DFT results

According to r2SCAN+rVV10, a wurtzite Al0.67Sc0.33N(0001) film sandwiched between Ti-terminated TiN(111) electrodes under short-circuit conditions (8 cation planes thick, ordered alloy with zigzag chains of the rarer cation, rock-salt TiN strained to fit the film, abrupt single-domain model, with Hf in place of all the outermost cations at its top interface, polarized toward the top interface) (remark: not checked against measurements; the electrode is strained by up to 5.6%) has a Δ(E_CBM − EF) at the top interface relative to the stoichiometric termination of -0.88 eV.